| Compound | Symmetry | System | Theory | Remark | Substitution energy [eV] |
|---|---|---|---|---|---|
| ZrWMo$_2$S$_8$ (zirconium tungsten molybdenum sulfide) | P3m1 | lanthanum at the zirconium position, 1 out of 4 | rev-vdW-DF2 | doubtful: it includes the strain energy of another functional's geometry | 2.66 |